DFT-PBEsol gives BaNiTe2O8 [R-3] (spins parallel) a V/N of 14.1 Å³/atom.

MACE-MPA-0 (machine-learned potential) predicts that ZnSnSb2 [I-42d] (-3% biaxial strain in the (110) plane, other dimensions held) has an E_strained − E_unstrained of 20.91 meV/atom and a mean in-plane normal stress in the tension-positive convention of -3.740 GPa.

DFT-HSE06 predicts that ordered Ba1.5Ca0.5RhO4 [P-3m1] has a theoretical bandgap of 1.57 eV.

PET-OMAD-S (machine-learned potential) gives Ca2HfS4 [Pbam] (remark: without LO-TO splitting) a maximum zone-center phonon frequency (no LO-TO splitting) of 335 cm^-1.

DFT (LDA) predicts that HfTa4N4 [I4/m] has a density of states N(E) averaged over approximately EF ± 0.2 eV of 0.408 states/eV per atom.

vdW-DF3-opt2 gives ZrPd8 [I4/mmm] (at 8 GPa) a theoretical bandgap of 0.00 eV.

DFT (LDA) gives VFe2Al [Fm-3m] a V/N of 10.9 Å³/atom.

DFT (LDA) predicts that SrAu2Ga2 [P4/nmm] (at 3 GPa) has a V/N of 19.8 Å³/atom.

PET-OMAD-S (machine-learned potential) gives ordered Ga0.2Al0.8P0.8Sb0.2 [R3m] a bulk modulus K of 73 GPa.

DFT-PBEsol predicts that Au2SiSTe2 [I4mm] has a V/N of 22.4 Å³/atom.

DFT-HSE06 predicts that Ti6C3S2 [C2/m] (-1% biaxial strain in the (100) plane) has a density of states N(E) averaged over approximately EF ± 0.4 eV of 0.359 states/eV per atom, an E_strained − E_unstrained of 2.546 meV/atom and a mean in-plane normal stress in the tension-positive convention of -3.193 GPa.

DFT-PBEsol gives cubic BaTiO3 (-1.6% biaxial strain in the (001) plane) an E_strained − E_unstrained of 7.607 meV/atom and a mean in-plane normal stress in the tension-positive convention of -6.109 GPa.